Computed values

compound  space group  system  functional  remark  result
HfSiO4  I41/amd  F on O's site next to a vacancy of Hf, charge -1, C1 symmetry, local vibrational mode: the 3rd highest of 3 found about its light atoms, in a phonon gap  RPBE at r²SCAN's lattice  its lab check passed, but had no case like this; may lie within the host's longitudinal optical band  ν_harm 701 1/cm
Q³ α-cristobalite SiO2(101) surface (4.9 SiOH nm⁻²)  -  band of the torsion of OH bonded to Si (one mode per cell) at the reacting site after the step Ge-O-H* + HfCl4 → Ge-O-HfCl3* + HCl (earlier: GeCl4 binds at O-H and loses Cl as HCl, then H2O replaces the grafted group's Cl with OH, releasing HCl (three times)), cell covering 1.6 square nanometres  PBEsol  such values missed their lab check in r2SCAN+rVV10; the product may have lower forms; less sure, as it couples to atoms that were held  ν̃_harm 594 1/cm
β-Si3N4(0001) surface terminated with 6.0 NH2 and 6.0 NH per nm²  -  band of the rock of NH2 bonded to Si (mixed with the motion of the slab's own bonds; 7 modes per cell) at the reacting site before the step N-H* + MoF6 → N-MoF5* + HF, cell covering 1.5 square nanometres  PBEsol  such values missed their lab check in r2SCAN+rVV10; other bonds also changed, which the equation doesn't show  intensity-weighted mean harmonic frequency 873 1/cm
zinc-blende gallium phosphide  -  substitutional O on the P site, charge -1, Cs symmetry, local vibrational mode: the only one  PBEsol at r²SCAN's lattice  -  ω_harm (64-site cell, 1 k-point) 516 1/cm
adsorbate-free Si(001)-(2x1)  -  gain peak (mostly the symmetric B-H stretch of BH2 bonded to Si and Sn) in the infrared difference spectrum (after less before, reacting groups only, field normal to the surface, 20 cm-1 line width) of the step BH3(g) → BH2* + H* (at the two atoms of one dimer (bare Si and bare Sn)), cell covering 2.4 square nanometres  r²SCAN+rVV10  the product may have lower forms  ν̃_harm 2495 1/cm
amorphous InGaZnO4 with 6.9 OH per nm²  -  band of the Ga-O stretch of OH bonded to Ga (the lower in wavenumber of 2 such; one mode per cell) at the reacting site before the step O-H* + O-AlMe2* → (O)2AlMe* + CH4 (earlier: AlMe3 monomer binds at O-H and loses Me as CH4), 1.2 nm² cell  PBEsol  such values missed their lab check in r2SCAN+rVV10; one small patch, and a learned potential made the glass  ν̃_harm 592 1/cm
4H-silicon carbide  #186  substitutional S on the Si site, 4H polytype, charge 0, Cs symmetry, local vibrational mode: the 3rd highest of 4 found about its light atoms, mostly of atoms other than the defect's S, in a phonon gap  RPBE at r²SCAN's lattice  its lab check passed, but had no case like this  ν_harm 690 1/cm
hexagonal gallium nitride  -  complex of substitutional B on the Ga site and an interstitial Li atom, charge +1, Cs symmetry, local vibrational mode: the 6th highest of 9, in a phonon gap  r²SCAN  its lab check passed, but had no case like this  ν_harm 442 1/cm; harmonic wavenumber ν̃ after ¹¹B → ¹⁰B isotope substitution of the defect boron atom 446 1/cm; mode wavenumber in the harmonic approximation (one N 1.79 Å from the defect's B labelled as ¹⁵N rather than ¹⁴N) 438 1/cm
rhombohedral lanthanum aluminate  -  interstitial H atom, charge -1, Ci symmetry, local vibrational mode: the 2nd highest of 3  r²SCAN  -  ν_harm 1120 1/cm; ω_harm (80-site cell, 1 k-point) 1147 1/cm; harmonic LVM frequency ω after D-for-H substitution at the defect 824 1/cm
h-BN  P63/mmc  Be on B's site next to interstitial H, at the measured lattice, charge 0, Cs symmetry, local vibrational mode: the only one, mainly a stretch of N-H  RPBE  -  ν_harm 3254 1/cm
bare Ru(0001) surface  -  band of the Ru-C stretch of CH bonded to two C and Ru (mixed with the skeletal bend at CH bonded to two C and Ru; one mode per cell) at the reacting site before the step C5H5* → C5H4* + H* (earlier: Cp is adsorbed alone), cell covering 1.0 square nanometres  r²SCAN+rVV10  such values missed their lab check in r2SCAN+rVV10  ν̃_harm 389 1/cm; vibrational wavenumber in the harmonic approximation with hydrogen exchanged for deuterium 376 1/cm
H–Ge(100)(2×1) with one Ge–H bond per dimer atom  -  band of the umbrella of CH3 bonded to N (one mode per cell) at the reacting site after the step Ge-H* + Hf(NEtMe)4 → Ge-NEtMe* + HfH(NEtMe)3, cell covering 1.3 square nanometres  PBEsol  the product may have lower forms  ν̃_harm 1371 1/cm
bare Mo(110)  -  band of the in-plane vibration of H bonded to three Mo (mixed with the up-and-down vibration of H bonded to three Mo; 2 modes per cell) at the reacting site after the step SiH4 → SiH3* + H*, 1.1 nm² cell  PBEsol  such values missed their lab check in r2SCAN+rVV10; the product may have lower forms  intensity-weighted mean harmonic frequency 775 1/cm
cubic indium oxide  -  complex of substitutional N on the O site and substitutional Ti on the In site, charge 0, C1 symmetry, local vibrational mode: the 3rd highest of 3, mostly of atoms other than the defect's N, in a phonon gap  r²SCAN  its lab check passed, but had no case like this; the structure may be metastable in r2SCAN; may lie within the host's longitudinal optical band  ν_harm 267 1/cm
hydroxylated monoclinic ZrO2(-111) slab carrying 4.5 bridging OH groups per square nanometer  -  band of the O-H stretch of hydrogen-bonded OH bonded to two Zr (one mode per cell) at the reacting site before the step O-HfCl3* + H2O → O-HfCl2(OH)* + HCl (earlier: HfCl4 binds at O-H and loses Cl as HCl), cell covering 1.3 square nanometres  r²SCAN+rVV10  such values missed their lab check in r2SCAN+rVV10  ν̃_harm 3635 1/cm; vibrational wavenumber in the harmonic approximation with hydrogen exchanged for deuterium 2646 1/cm
ordered Hf0.5Zr0.5O2  #7  complex of substitutional N on the O site and substitutional Sc on the Hf site, polar orthorhombic phase, Hf and Zr in alternate (001) planes, charge +3, at a 3-fold site of O, C1 symmetry, local vibrational mode: the highest of 2  PBEsol at r²SCAN's lattice  its lab check passed, but had no case like this  ν_harm 1105 1/cm